Simulation summary

| Compound | Symmetry | Theory | Remark | Result |
|---|---|---|---|---|
| TaIrSe4 | Pmn21 | r2SCAN+rVV10 | - | K0 45 GPa |
| trigonal TlNpVCl6 | P-31c | r2SCAN+U+rVV10 | - | net spin moment 0.00 μB/atom |
| monoclinic Ca2AlTiO5 | Cc | r2SCAN+U | - | hull distance 13 meV atom⁻¹; density 3.50 g/cm3 |
| hexagonal Mg2PtAl3 | P63/mmc | r2SCAN meta-GGA | - | electric field gradient Vzz at Al 1.42 ×10²¹ V/m²; η of the EFG at Al 0.19; modulus of the aluminum nuclear quadrupole coupling e²Qq/h 5.03 MHz; highest Al NQR frequency 1.50 MHz |
| K2PdP2 | Cmcm | HSE06 hybrid DFT | - | calculated minimum direct band gap 1.88 eV; calculated band gap including spin-orbit coupling 1.78 eV |
| orthorhombic HfRhP | Pnma | r2SCAN meta-GGA | - | L* value 78; a* coordinate in CIELAB color space 1; yellowness (b*) 4; chroma C* 4 |
| tetragonal AgHg2InS4 | I-42m | r2SCAN+rVV10 | - | electric field gradient Vzz at Ag 2.90 ×10²¹ V/m²; η of the EFG at Ag 0.00; electric field gradient Vzz at In -0.125 ×10²¹ V/m²; η of the EFG at In 0.00; modulus of the indium nuclear quadrupole coupling e²Qq/h 2.33 MHz; highest In NQR frequency 0.389 MHz |
| AgTe2Se4 | P-1 | r2SCAN+rVV10 | metallic, and in good metals electrons carry most of the heat | K/μ 2.73; longitudinal acoustic velocity 3.11 km/s; transverse sound velocity 1.54 km/s; mean sound velocity vm 1.73 km/s; θD 172 K; amorphous limit of the lattice thermal conductivity 0.39 W/mK |
| orthorhombic Y3Cu2Ga9 | Immm | r2SCAN meta-GGA | - | mean atoms-in-molecules (AIM) charge on Y 1.58 e; mean atoms-in-molecules (AIM) charge on Cu -0.44 e; mean atoms-in-molecules (AIM) charge on Ga -0.43 e |
| CsRb4H5 | Immm | r2SCAN+rVV10 | - | hull distance 6 meV atom⁻¹; energy of cohesion 1.86 eV atom⁻¹; density 2.92 g/cm3 |
| Zn5Ga2Al12 | Immm | r2SCAN meta-GGA | - | energy width ΔE of the hyperbolic window 0.00 eV; average interband ε₂ between 800 and 2500 nm 59 |
| GaIrS | Pmn21 | HSE06 hybrid DFT | - | calculated minimum direct band gap 1.56 eV; calculated band gap including spin-orbit coupling 1.08 eV; calculated SOC-corrected minimum direct gap 1.26 eV |